Calculated properties

| Crystal | Symmetry | System | Method | Remark | Result |
|---|---|---|---|---|---|
| CuLaSb2 | P4/nmm, No. 129 | neutral vacancy on the copper sublattice, Cu-rich | r2SCAN+rVV10 | - | ΔE_f 0.34 eV |
| zinc-blende GeSi | F-43m, No. 216 | manganese interstitial | r2SCAN with HSE06 band edges | - | full width at half maximum of the emission band at 300 K for hole capture at charge 0 0.20 eV |
| HfO2 | Pca21 | Si on Hf's site next to Si on Hf's site | DFT-r2SCAN | - | binding energy for (Si_{Hf}–Si_{Hf})^{+1} formed from Si_{Hf}^{0} + Si_{Hf}^{+1} (positive = bound) 1.08 eV; binding energy for (Si_{Hf}–Si_{Hf})^{0} formed from Si_{Hf}^{0} + Si_{Hf}^{0} (positive = bound) 0.95 eV; binding energy for (Si_{Hf}–Si_{Hf})^{-2} formed from Si_{Hf}^{-1} + Si_{Hf}^{-1} (positive = bound) 1.58 eV |
| PdGeSeS2 | C2/m | N on Se's site, in the growth that favours it most | r2SCAN+rVV10 with HSE06 band edges | - | E_f(q = +1, E_F = E_VBM) 3.18 eV; E_f(q = 0, E_F = E_VBM) 3.25 eV; E_f(q = -1, E_F = E_VBM) 4.58 eV |
| zinc-blende GaSb | F-43m, No. 216 | tellurium-hydrogen pair (Te_{Sb}–H_{i}) | DFT-HSE06 | the host may rearrange around Te_Sb–H_i(0); shallow levels aren't counted | stable charge state for all Fermi levels in the gap 0 e |
| Mg2P2Se6 | R-3, No. 148 | hydrogen interstitial, in the growth that favours it most | r2SCAN+rVV10 with HSE06 band edges | - | E_f(q = +1, E_F = E_VBM) 0.44 eV; E_f(q = 0, E_F = E_VBM) 2.12 eV; E_f(q = -1, E_F = E_VBM) 3.07 eV |
| Cd2TeSe(112) slab | P-4m2, No. 115 | terminated by Cd over CdTeSe | r2SCAN+rVV10 | - | direction-averaged surface stress (tensile positive) 0.3 N/m |
| BaCr2P4O14(010) slab | P-1, No. 2 | terminated by a half-occupied layer of Ba over O, from the bulk band edges | r2SCAN+U | - | VBM depth below vacuum 6.30 eV |
| V3LaO9 | P21/m, No. 11 | molybdenum-on-vanadium substitution, site 4f at 0.44 0.57 0.3 | r2SCAN with HSE06 band edges | - | unpaired electron count at charge +1 0.00; unpaired electron count at charge 0 1 |
| ZnAg2GeTe4(110) slab | I-4, No. 82 | terminated by AgGeTe2 over Te, from the bulk band edges | r2SCAN+rVV10 | - | VBM depth below vacuum 4.88 eV |
| Sb2Se2S(0001) slab | R-3m, No. 166 | terminated by Se over Sb, from the bulk band edges | DFT-HSE06 | - | electron affinity χ 4.88 eV |
| AlMnFe2(101) slab | I4mm, No. 107 | terminated by a half-occupied layer of Fe over Mn and, on the other side, terminated by a half-occupied layer of Fe over Al | DFT-r2SCAN | - | averaged surface energy E_surf 2.20 J/m²; average of the principal surface stresses (mean of both faces, tension positive) 1.8 N/m |